| Compound | Space group | Method | Density [g/cm^3] | Average nearest-neighbor distance [Å] | Unit-cell edge length a [Å] | Unit-cell edge length b [Å] | Unit-cell edge length c [Å] | β angle of the conventional unit cell [degrees] |
|---|---|---|---|---|---|---|---|---|
| Si5C3SnGe | Cm | DFT-PBEsol | 4.361 | 2.026 | 19.98 | 3.076 | 4.674 | 102.9 |